Computed values

CCSD(T)//ωB97M-V run on gas-phase reaction InCl2(NHEt) → InCl2(NH2) + C2H4 (remark: not checked against measurements) finished: ΔH‡ (298 K), one step = 268.3 kJ mol⁻¹
r2SCAN-D4//PBE0-D3(BJ) run on the gas-phase reaction Bi(OiPr)3 → BiH(OiPr)2 + Me2CO (remark: not checked against measurements) finished: ΔH‡ (298 K), one step = 129.9 kJ mol⁻¹
PW6B95-D3(BJ)//ωB97X-D3(BJ) run on the gas-phase reaction Hf(CH3O)3Cp + SiH3NHSiH3 → Hf(N(SiH3)2)(CH3O)2Cp + CH3OH, second reactant: a molecular model of an imide bridge; surface modeled: silicon nitride (remark: not checked against measurements; the saddle lies below the separated products) finished: H(TS) − H(separated reactants) at 298 K on the singlet (S = 0) surface = 23.2 kJ mol⁻¹
r2SCAN-D4//ωB97X-D3(BJ) (ωB97X-V for some structures) run on gas-phase oxidative addition Ru(cymene) + HI → RuH(cymene)I, cymene: p-cymene (remark: the same calculation in ωB97M-V missed its lab check on activation energies) finished: activation enthalpy ΔH‡ at 298 K for the triplet pathway from isolated reactants = -81.4 kJ mol⁻¹
CCSD(T)//PBE0-D3(BJ) run on gas-phase reaction Te(NiPr2)2 → Te(NHiPr)(NiPr2) + propene (remark: not checked against measurements) finished: ΔH‡ (298 K), one step = 258.2 kJ mol⁻¹
PBE0-D3(BJ) run on gas-phase reaction Sn(OEt)4 → Sn(OH)(OEt)3 + C2H4 (remark: not checked against measurements) finished: ΔH‡ (298 K), one step = 247.3 kJ mol⁻¹, molar entropy of activation for one step at 298 K and 1 bar = 14 J/(mol K)
ωB97M-V//PBE0-D3(BJ) run on the gas-phase reaction SnMe3(OiPr) → SnMe3(OH) + propene (remark: not checked against measurements) finished: ΔH‡ (298 K), one step = 255.0 kJ mol⁻¹, single-step barrier height in Gibbs free energy at 298 K and 1 bar = 252 kJ mol⁻¹, single-step barrier height in Gibbs free energy at 500 K and 1 bar = 251 kJ mol⁻¹, single-step barrier height in Gibbs free energy at 700 K and 1 bar = 249 kJ mol⁻¹
r2SCAN-D4//PBE0-D3(BJ) run on gas-phase reaction Zr(NEt2)4 + NH3 → Zr(NH2)(NEt2)3 + HNEt2 (remark: not checked against measurements; the barrier from the reactants' complex may be much higher) finished: one-step barrier height in enthalpy at 298 K with respect to the free reactants = 14.2 kJ mol⁻¹
ωB97M-V//ωB97X-D3(BJ) run on the gas-phase oxidative addition Ru(CH3)Cp(CO) + NH3 → RuH(CH3)(NH2)Cp(CO) (remark: this method missed its lab check on activation energies) finished: H(TS) − H(separated reactants) at 298 K on the singlet (S = 0) surface = 45.4 kJ mol⁻¹
ωB97M(2)//PBE0-D3(BJ) run on gas-phase reaction Ta(NtBu)(NMe2)3 + H2O → Ta(NtBu)(NMe2)2(OH) + HNMe2 (remark: not checked against measurements; the reactants first form a complex; the barrier from the reactants' complex may be much higher) finished: one-step barrier height in enthalpy at 298 K with respect to the free reactants = -10.1 kJ mol⁻¹
CCSD(T)//ωB97X-D3(BJ) run on gas-phase silylation SiH2Cl2 + SiH2Cl2 → SiH2ClSiHCl2 + HCl (remark: not checked against measurements) finished: H(TS) − H(separated reactants) at 298 K on the singlet (S = 0) surface = 255.9 kJ mol⁻¹
ωB97M(2)//ωB97M-V run on the gas-phase reaction Zr(vinyl)4 → ZrH(vinyl)3 + C2H2 (remark: not checked against measurements; the saddle lies below the separated products) finished: ΔH‡ (298 K), one step = 152.2 kJ mol⁻¹
PW6B95-D3(BJ)//ωB97X-D3(BJ) run on gas-phase silylation Pt(MeCp)(CH3)3 + Si2H6 → Pt(MeCp)(SiH3)(CH3)2 + SiH3CH3 (remark: not checked against measurements; part of the path wasn't followed, so the barrier may be higher; a far lower saddle may exist) finished: H(TS) − H(separated reactants) at 298 K on the singlet (S = 0) surface = 144.4 kJ mol⁻¹
ωB97M-V//ωB97X-D3(BJ) run on silylation channel of the gas-phase HfCl4 + Si2H6 reaction leading to Hf(SiH3)Cl3 + SiH3Cl (remark: not checked against measurements) finished: H(TS) − H(separated reactants) at 298 K on the singlet (S = 0) surface = 151.2 kJ mol⁻¹
ωB97M-V run on gas-phase reaction HfCpEt3 → HfCpHEt2 + C2H4 (remark: not checked against measurements; the saddle lies below the separated products) finished: ΔH‡ (298 K), one step = 109.6 kJ mol⁻¹, single-step barrier height in Gibbs free energy at 298 K and 1 bar = 122 kJ mol⁻¹, single-step barrier height in Gibbs free energy at 500 K and 1 bar = 128 kJ mol⁻¹, single-step barrier height in Gibbs free energy at 700 K and 1 bar = 133 kJ mol⁻¹, molar entropy of activation for one step at 298 K and 1 bar = -42 J/(mol K)
PW6B95-D3(BJ)//ωB97X-D3(BJ) run on gas-phase silylation MoH2Cp2 + SiH2Cl2 → MoH(SiHCl2)Cp2 + H2 (remark: not checked against measurements) finished: H(TS) − H(separated reactants) at 298 K on the singlet (S = 0) surface = 144.1 kJ mol⁻¹
ωB97M-V//PBE0-D3(BJ) run on gas-phase reaction Cu(OtBu) → Cu(OH) + Me2C=CH2 (remark: not checked against measurements; the program warned about an electronic state) finished: ΔH‡ (298 K), one step = 237.8 kJ mol⁻¹, single-step barrier height in Gibbs free energy at 298 K and 1 bar = 237 kJ mol⁻¹, single-step barrier height in Gibbs free energy at 500 K and 1 bar = 237 kJ mol⁻¹, single-step barrier height in Gibbs free energy at 700 K and 1 bar = 236 kJ mol⁻¹
PBE0-D3(BJ)//ωB97X-D3(BJ) run on gas-phase reaction HfI4 + Si(OCH3)(OSiH3)3 → Hf(CH3O)I3 + SiI(OSiH3)3, second reactant: a molecular model of a methoxy group; surface modeled: silica (remark: not checked against measurements; the saddle lies below the separated products; another of the model's groups binds in the highest saddle, which may lie too low) finished: H(TS) − H(separated reactants) at 298 K on the singlet (S = 0) surface = -0.2 kJ mol⁻¹
PW6B95-D3(BJ)//ωB97X-D3(BJ) run on silylation channel of the gas-phase Nb(CH3)3Cl2 + Si2H6 reaction leading to Nb(SiH3)(CH3)3Cl + SiH3Cl (remark: not checked against measurements) finished: H(TS) − H(separated reactants) at 298 K on the singlet (S = 0) surface = 144.8 kJ mol⁻¹
PBE0-D3(BJ) run on the gas-phase reaction Al(dmap)Cl2 → AlHCl2 + CH3N(CH3)CH2C(CH3)O, dmap: 1-dimethylamino-2-propoxide (remark: the same calculation in ωB97M-V missed its lab check on main-group barriers; the saddle lies below the separated products) finished: enthalpy of activation at 298 K for a single step = 239.6 kJ mol⁻¹, S(TS) − S(reactants) at 298 K and 1 bar, single step = 4 J/(mol K)
PBE0-D3(BJ) run on the gas-phase reaction SiF3CH3 → CH3F + SiF2 (remark: the same calculation in ωB97M-V missed its lab check on main-group barriers) finished: enthalpy of activation at 298 K for a single step = 501.4 kJ mol⁻¹, S(TS) − S(reactants) at 298 K and 1 bar, single step = 19 J/(mol K)
ωB97M(2)//PBE0-D3(BJ) run on gas-phase reaction SiMe2(NMe2)2 + H2O → SiMe(NMe2)2(OH) + CH4 (remark: not checked against measurements; the barrier from the reactants' complex may be much higher) finished: one-step barrier height in enthalpy at 298 K with respect to the free reactants = 191.8 kJ mol⁻¹
ωB97M(2)//PBE0-D3(BJ) run on gas-phase reaction TaBr5 + H2 → TaHBr4 + HBr (remark: not checked against measurements) finished: one-step barrier height in enthalpy at 298 K with respect to the free reactants = 110.7 kJ mol⁻¹
PBE0-D3(BJ) run on gas-phase reaction CoI2 + H2 → CoHI + HI (remark: not checked against measurements; the saddle lies below the separated products; spin-orbit coupling is treated only roughly; oxidative addition wasn't searched) finished: one-step barrier height in enthalpy at 298 K with respect to the free reactants = 133.1 kJ mol⁻¹, entropy of the transition state relative to the separated reactants at 298 K and 1 bar, single step = -77 J/(mol K)
r2SCAN-D4//PBE0-D3(BJ) run on gas-phase reaction Zr(N(CH3)2)3Cp → Zr(CH3NCH2)(N(CH3)2)Cp + HN(CH3)2 (remark: the same calculation in ωB97M-V missed its lab check on main-group barriers; the saddle lies below the separated products) finished: enthalpy of activation at 298 K for a single step = 116.7 kJ mol⁻¹
r2SCAN+rVV10//PBE0-D3(BJ) run on gas-phase reaction Al(CH3CH(CH3)O)I2 → Al(CH3)I2 + CH3CHO (remark: the same calculation in ωB97M-V missed its lab check on main-group barriers; the saddle lies below the separated products) finished: enthalpy of activation at 298 K for a single step = 128.2 kJ mol⁻¹
ωB97M(2)//PBE0-D3(BJ) run on gas-phase reaction Si(CH3)3(N(C(CH3)(NCH(CH3)2))(CH(CH3)2)) → Si(CH3)3(N(C(CH3)(NH))(CH(CH3)2)) + CH3CHCH2 (remark: the same calculation in ωB97M-V missed its lab check on main-group barriers) finished: enthalpy of activation at 298 K for a single step = 277.9 kJ mol⁻¹
PW6B95-D3(BJ)//ωB97X-D3(BJ) run on addition RuO4(g) + CH3OH(g) → RuO2(OHCH2O)(OH)(g) (remark: not checked against measurements; spin-contaminated) finished: H(TS) − H(separated reactants) at 298 K on the singlet (S = 0) surface = 61.4 kJ mol⁻¹
r2SCAN-D4//PBE0-D3(BJ) run on the gas-phase reaction AlH2(hmds) → AlH + SiMe3(NHSiMe3), hmds: bis(trimethylsilyl)amido (remark: not checked against measurements) finished: ΔH‡ (298 K), one step = 274.8 kJ mol⁻¹
ωB97M(2)//PBE0-D3(BJ) run on gas-phase reaction As(vinyl)3 → AsH(vinyl)2 + C2H2 (remark: not checked against measurements) finished: ΔH‡ (298 K), one step = 345.6 kJ mol⁻¹
ωB97M-V//ωB97X-D3(BJ) run on gas-phase oxidative addition of HCl to W(CO)5 to form WHCl(CO)5 (remark: this method missed its lab check on activation energies) finished: H(TS) − H(separated reactants) at 298 K on the singlet (S = 0) surface = -29.8 kJ mol⁻¹
PW6B95-D3(BJ)//ωB97X-D3(BJ) run on the gas-phase protolysis SiH2Cl2 + HN(CH3)2 → SiH2ClN(CH3)2 + HCl (remark: the same calculation in ωB97M-V missed its lab check on activation energies; the saddle lies below the separated products) finished: H(TS) − H(separated reactants) at 298 K on the singlet (S = 0) surface = 8.9 kJ mol⁻¹